First-principles data

Formula & Space group & Case & Theory & Remark & Result \\
\hline
Ga$_{3}$BN$_{2}$P$_{2}$ & #156 & at 3 GPa & DFT-PBEsol & - & near-Fermi-level density of states (DOS, window half-width ≈ 0.2 eV) 0.136 states/eV per atom \\
C$_{6}$H$_{5}$N$_{3}$OS & #4 & at 6 GPa & DFT (LDA) & - & computed E$_{g}$^dir 2.319 eV \\
Sr$_{2}$NiI & #11 & - & hybrid DFT (HSE06) & - & computed bandgap 0.00 eV \\
Mo$_{2}$Ru$_{3}$ & #156 & +1.5% uniaxial strain along [0001] & DFT-PBEsol & - & V/N 14.3 Å3/atom \\
LiBa$_{2}$Fe$_{2}$N$_{3}$ & #15 & - & SCAN+rVV10 & doubtful: it includes the strain energy of another functional's geometry & formation energy per atom -0.73 eV per atom \\
Mg$_{3}$Cd$_{3}$S$_{4}$Se$_{2}$ & #156 & -3% biaxial strain in the (0001) plane & GAM & - & harmonic average of the effective mass of holes over crystal directions 0.511 m_e; E$_{strained}$ − E$_{unstrained}$ 14.68 meV per atom; mean in-plane stress (negative in compression) -2.885 GPa \\
CoPt$_{4}$Fe$_{3}$ & #139 & - & hybrid DFT (HSE06) & not the ground state & computed bandgap 0.00 eV \\
CuGaBr$_{4}$ & #82 & - & DFT (r2SCAN) & - & formation energy per atom -0.91 eV per atom \\
Ti$_{8}$SiC$_{3}$ & #166 & +2.4% biaxial strain in the (10-10) plane & DFT (r2SCAN) & - & near-Fermi-level density of states (DOS, window half-width ≈ 0.4 eV) 0.678 states/eV per atom; E$_{strained}$ − E$_{unstrained}$ 10.28 meV per atom; mean in-plane stress (negative in compression) 4.594 GPa \\
Ti$_{2}$MoS$_{4}$Se$_{2}$ & #156 & - & rev-vdW-DF2 & - & formation energy per atom -1.10 eV per atom \\
CaZrO3 & Cmcm & - & mBJ & - & electron effective mass m* 0.77 m_e \\
MgZn$_{2}$HgS$_{4}$ & #82 & - & DFT-PBEsol & - & electron effective mass m* 0.16 m_e \\
La$_{2}$CdZnP$_{2}$O$_{2}$ & #115 & on the lattice of La2CdZnAs2O2 & MACE-MPA-0 (machine-learned potential) & - & stiffness matrix element C44 21.43 GPa; Poisson's ratio from the Hill-averaged bulk and shear moduli 0.292; speed of sound (longitudinal, polycrystalline) 4.139 km s⁻¹; transverse sound velocity v$_{t}$ of the polycrystalline aggregate 2.243 km s⁻¹; Debye temperature derived from elastic moduli 275.9 K \\
calcium hafnium sulfide (CaHfS$_{3}$) & #148 & - & hybrid DFT (HSE06) & - & formation energy per atom -1.93 eV per atom \\
Nb$_{10}$W & #12 & - & MACE-MPA-0 (machine-learned potential) & - & lowest zone-center optical phonon frequency (negative if imaginary) 106.9 cm⁻¹ \\
Zr$_{2}$Sn$_{2}$S$_{5}$Se$_{3}$ & #156 & - & PET-OMat-S+D3(BJ) (machine-learned potential) & - & compression modulus 40 GPa \\
BaMnOsO6 & P312 & - & r²SCAN-L & - & maximum site-projected spin moment 2.709 μB \\
LiIn$_{2}$S$_{3}$I & #8 & - & DFT-PBEsol & - & V/N 26.6 Å3/atom \\
CdHgZnTe$_{3}$ & #107 & at 1 GPa & PBEsol+D3(BJ) & - & near-Fermi-level density of states (DOS, window half-width ≈ 0.2 eV) 0.485 states/eV per atom \\
FeCoAl$_{4}$O$_{8}$ & #216 & on the lattice of CdCoAl4O8 & hybrid DFT (HSE06) & - & maximum site-projected spin moment 3.648 μB \\
CdBiAsO5 & P-1 & -1.5% biaxial strain in the (001) plane & DFT-PBEsol & - & E$_{strained}$ − E$_{unstrained}$ 2.672 meV per atom; mean in-plane stress (negative in compression) -1.759 GPa \\
CrSi2 & P4/mmm & - & hybrid DFT (HSE06) & not the ground state & net magnetic moment μ 0.64 μ_B/atom \\
La$_{2}$SbSe & #227 & - & DFT (r2SCAN) & - & a 12.67 angstrom; density 6.249 g/cm³; mean nearest-neighbour (NN) spacing 3.147 angstrom; shortest Se–neighbor distance in the first coordination shell 3.126 angstrom; d$_{max}$ from Se to its first coordination shell 3.126 angstrom \\
Ga$_{2}$AlBP$_{3}$Sb & #156 & -0.75% biaxial strain in the (0001) plane & hybrid DFT (HSE06) & - & computed bandgap 0.00 eV \\
Ru$_{3}$CoCu$_{6}$Al$_{2}$ & #8 & +4.5% uniaxial strain along [010], other dimensions held & hybrid DFT (HSE06) & - & computed bandgap 0.00 eV \\
SiClF3 & Cmc21 & at 3 GPa & r²SCAN+D3(BJ) & - & V/N 14.9 Å3/atom \\
Sr$_{2}$PdGa$_{3}$ & #187 & - & DFT (r2SCAN) & - & a 4.319 angstrom; c-axis length 9.381 angstrom; density 5.378 g/cm³; mean nearest-neighbour (NN) spacing 2.793 angstrom; shortest distance between palladium and a neighbouring atom 2.493 angstrom \\
CuVF$_{6}$ & #148 & - & GAM & doubtful & electron effective mass m* 2.13 m_e \\
U$_{2}$Mn & #191 & - & PET-OMat-S (machine-learned potential) & - & formation energy per atom 0.04 eV per atom \\
CsPO2 & P3121 & - & DFT-PBEsol & - & lowest zone-center optical phonon frequency (negative if imaginary) 33.70 cm⁻¹; mean electronic dielectric constant ε$_{∞}$ 3.044; n$_{∞}$ (orientational average) 1.745; birefringence Δn (n$_{e}$ − n$_{o}$) 0.037 \\
TaNbW$_{2}$ & #47 & -1.5% biaxial strain in the (001) plane & DFT (r2SCAN) & - & a 3.180 angstrom; b-axis lattice constant 4.480 angstrom; c-axis length 4.661 angstrom; density 16.04 g/cm³; mean nearest-neighbour (NN) spacing 2.747 angstrom; shortest W–neighbor distance in the first coordination shell 2.747 angstrom \\
Y$_{2}$TiN$_{3}$ & #65 & - & DFT-PBEsol & - & V/N 12.7 Å3/atom \\